| compound | space group | method | phonon-limited resistivity at 300 K [μΩ cm] |
|---|---|---|---|
| hexagonal Sc2Nb2SnC3 | P6_3/mmc | r²SCAN | 26 |
| tetragonal Mg2HfIr2Ag | P4/mmm | r²SCAN | 9 |